Computed values

1. In2GaSe2S, free-standing 2D crystal: PBE E_mix (reference: In2GaSe3 and In2GaS3 sheets of the same type) 0.270 meV per atom
2. In4Ga2Se3S3, free-standing 2D crystal: PET-MAD-S 1.6 (machine-learned potential) E_mix (reference: In2GaSe3 and In2GaS3 sheets of the same type) 6.991 meV per atom